Formula; System; Functional; Remark; Energy relative to the polar Pca21 film [meV per formula unit]
t-ZrO2:Ba (P42/nmc) with 6.25% Ba on the cation sublattice and 3.12% charge-compensating V_O on the O sublattice; clamped to the polar phase's (111) plane at -2% biaxial strain, in its own lowest orientation, one quasi-random Zr30Ba2O62 cell; PBEsol; "the same calculation in r2SCAN+rVV10 missed its lab check; the tetragonal cell is distorted, and is tetragonal only on average"; -24.0
polar orthorhombic (Pca21) HfO2 with Gd on 12.5% of the cation sites and compensating vacancies on 3.12% of the O sites; clamped to the polar phase's (111) plane at -2% biaxial strain, in its own lowest orientation, one quasi-random Hf28Gd4O62 cell; LDA; not checked against measurements; -0.3
non-polar orthorhombic (Pbcn) HfO2 with Nd on 6.25% of the cation sites and compensating vacancies on 1.56% of the O sites; clamped to the polar phase's (111) plane at +2% biaxial strain, in its own lowest orientation, one quasi-random Hf30Nd2O63 cell; r2SCAN+rVV10; not checked against measurements; 52.5
Ga-substituted polar orthorhombic ZrO2 with Ga on 6.25% of cation sites and 1.56% of the O sites vacant to compensate it; clamped to the polar phase's (001) plane at +2% biaxial strain, in its own lowest orientation, one quasi-random Zr30Ga2O63 cell; LDA; not checked against measurements; -10.1
HfO2:Ti (12.5 cat%) in the monoclinic P21/c phase; clamped to the polar phase's (111) plane at 0% biaxial strain, in its own lowest orientation, one quasi-random Hf28Ti4O64 cell; PBEsol; "not checked against measurements; the monoclinic phase is strongly distorted"; 12.7
Ti-doped tetragonal Hf0.5Zr0.5O2 (P42/nmc) with 12.5% of the cation sites substituted; clamped to the polar phase's (111) plane at 0% biaxial strain, in its own lowest orientation, one quasi-random Hf14Zr14Ti4O64 cell; r2SCAN+rVV10; "this method missed its lab check; the tetragonal cell is distorted, and is tetragonal only on average"; 24.8
Hf0.5Zr0.5O2 in the polar orthorhombic Pca2_1 phase; clamped to the polar phase's (101) plane at -2% biaxial strain, in its own lowest orientation, one quasi-random Hf16Zr16O64 cell; HSE06 on r2SCAN+rVV10 geometries; not checked against measurements; 0.0
Sr-substituted polar orthorhombic Hf0.5Zr0.5O2 with Sr on 3.12% of cation sites and 1.56% of the O sites vacant to compensate it; clamped to the polar phase's (111) plane at +2% biaxial strain, in its own lowest orientation, one quasi-random Zr16Hf15SrO63 cell; r2SCAN+rVV10; not checked against measurements; 0.0
monoclinic HfO2, space group P21/c, doped with beryllium (3.12% of cation sites) and containing 1.56% compensating oxygen vacancies; clamped to the polar phase's (111) plane at +2% biaxial strain, in its own lowest orientation, one quasi-random Hf31BeO63 cell; r2SCAN+rVV10; not checked against measurements; -19.3
polar orthorhombic (Pca21) HfO2 with Sc on 12.5% of the cation sites and compensating vacancies on 3.12% of the O sites; clamped to the polar phase's (001) plane at 0% biaxial strain, in its own lowest orientation, one quasi-random Hf28Sc4O62 cell; r2SCAN+rVV10; not checked against measurements; 0.0
antipolar orthorhombic (Pbca) HfO2 doped with 6.25 cat.% Ti; clamped to the polar phase's (001) plane at +2% biaxial strain, in its own lowest orientation, one quasi-random Hf30Ti2O64 cell; r2SCAN+rVV10; not checked against measurements; -19.1
charge-compensated Gd-doped HfO2, space group Pbcn (No. 60), 6.25% cation-site doping, 1.56% of O sites vacant; clamped to the polar phase's (111) plane at +3% biaxial strain, in its own lowest orientation, one quasi-random Hf30Gd2O63 cell; r2SCAN; not checked against measurements; 15.3
Er-substituted Pbca ZrO2 (antipolar orthorhombic), Er/(all cations) = 6.25%, compensating O vacancy site fraction = 1.56%; clamped to the polar phase's (111) plane at -2% biaxial strain, in its own lowest orientation, one quasi-random Zr30Er2O63 cell; PBEsol; not checked against measurements; -8.0
tetragonal (P42/nmc) HfO2 with Ba on 6.25% of the cation sites and compensating vacancies on 3.12% of the O sites; clamped to the polar phase's (001) plane at -2% biaxial strain, in its own lowest orientation, one quasi-random Hf30Ba2O62 cell; HSE06 on r2SCAN+rVV10 geometries; "the same calculation in r2SCAN+rVV10 missed its lab check; the tetragonal cell is distorted, and is tetragonal only on average"; -3.1
monoclinic HfO2, space group P21/c, doped with yttrium (6.25% of cation sites) and containing 1.56% compensating oxygen vacancies; clamped to the polar phase's (001) plane at +3% biaxial strain, in its own lowest orientation, one quasi-random Hf30Y2O63 cell; PBEsol; not checked against measurements; -112.6
Y-substituted Pbca HfO2 (antipolar orthorhombic), Y/(all cations) = 12.5%, compensating O vacancy site fraction = 3.12%; clamped to the polar phase's (111) plane at +2% biaxial strain, in its own lowest orientation, one quasi-random Hf28Y4O62 cell; LDA; not checked against measurements; -10.7
Sn-doped tetragonal Hf0.5Zr0.5O2 (P42/nmc) with 6.25% of the cation sites substituted; clamped to the polar phase's (001) plane at 0% biaxial strain, in its own lowest orientation, one quasi-random Hf15Zr15Sn2O64 cell; LDA; the same calculation in r2SCAN+rVV10 missed its lab check; 44.3
oxygen-deficient tetragonal Hf0.5Zr0.5O2 (P42/nmc), 3.12% of O sites vacant with no charge compensation; clamped to the polar phase's (111) plane at +2% biaxial strain, in its own lowest orientation, one quasi-random Hf16Zr16O62 cell; PBEsol; "the same calculation in r2SCAN+rVV10 missed its lab check; the tetragonal cell is distorted, and is tetragonal only on average"; 20.9
HfO2:Sn (6.25 cat%) in the monoclinic P21/c phase; clamped to the polar phase's (111) plane at +2% biaxial strain, in its own lowest orientation, one quasi-random Hf30Sn2O64 cell; PBEsol; not checked against measurements; -14.7
Sc-substituted Pbca HfO2 (antipolar orthorhombic), Sc/(all cations) = 6.25%, compensating O vacancy site fraction = 1.56%; clamped to the polar phase's (001) plane at +1% biaxial strain, in its own lowest orientation, one quasi-random Hf30Sc2O63 cell; r2SCAN; not checked against measurements; -15.3